{"formula": "rhombohedral CaRhBr₆", "sg": "No. 148", "xc": "optPBE-vdW", "density of states within about 0.2 eV of the Fermi energy [states/eV per atom]": 0.805}
{"formula": "tetragonal CoGaGe", "sg": "No. 129", "case": "+2.4% biaxial strain in the (001) plane", "xc": "rMS-RPBEl", "magnetic moment [μB/atom]": 0.21}
{"formula": "tetragonal Co₃Ga₂", "sg": "No. 123", "xc": "optPBE-vdW", "E_f [eV atom⁻¹]": -0.16}
{"formula": "monoclinic Ta₅Ru", "sg": "No. 12", "case": "-1% biaxial strain in the (001) plane", "xc": "DFT-r2SCAN", "computed energy gap [eV]": 0.00}
{"formula": "hexagonal Zr₄GaSiC₂", "sg": "No. 187", "xc": "DFT-PBEsol", "density of states within about 0.2 eV of the Fermi energy [states/eV per atom]": 0.347}
{"formula": "Ta8Nb3", "sg": "C2/m", "case": "-1% biaxial strain in the (001) plane", "xc": "DFT-r2SCAN", "atomic volume [Å³ per atom]": 17.9}
{"formula": "tetragonal AgNi₂VS₄", "sg": "No. 111", "case": "+1% biaxial strain in the (001) plane", "xc": "DFT-HSE06", "remark": "doubtful", "computed energy gap [eV]": 1.19}
{"formula": "monoclinic NbMn₂Te₆", "sg": "No. 12", "case": "-1.6% biaxial strain in the (010) plane", "xc": "rVV10", "atomic volume [Å³ per atom]": 25.9}
{"formula": "cubic Au₂Pb", "sg": "No. 227", "case": "-0.5% biaxial strain in the (001) plane", "xc": "DFT-PBEsol", "lowest zone-centre optic mode frequency (negative when imaginary) [1/cm]": -28.02}
{"formula": "triclinic As₂S₇", "sg": "No. 2", "xc": "PET-OMAD-S+D3(BJ) (machine-learned potential)", "lowest zone-centre optic mode frequency (negative when imaginary) [1/cm]": 45.06}
{"formula": "orthorhombic MnCo", "sg": "No. 65", "xc": "rev-vdW-DF2", "remark": "not the ground state", "density of states within about 0.2 eV of the Fermi energy [states/eV per atom]": 1.673, "degree of spin polarisation around E_F [%]": 3.21, "maximum spin magnetic moment on a single atom [Bohr magnetons]": 0.536}
{"formula": "tetragonal W₂CoPt₉", "sg": "No. 123", "xc": "HISS", "magnetic moment [μB/atom]": 0.05}
{"formula": "Ca2IrGaO6", "sg": "C2/m", "xc": "DFT-r2SCAN", "magnetic moment [μB/atom]": 0.20}
{"formula": "monoclinic ordered SnSe₀.₅Te₀.₅", "sg": "No. 8", "case": "-0.5% uniaxial strain along [100]", "xc": "DFT-HSE06", "computed smallest direct gap [eV]": 1.109}
{"formula": "rhombohedral Cu₆Sn", "sg": "No. 166", "xc": "r2SCAN-L", "atomic volume [Å³ per atom]": 13.3}
{"formula": "tetragonal Nb₈V", "sg": "No. 139", "xc": "GFN1-xTB (tight binding)", "atomic volume [Å³ per atom]": 17.8}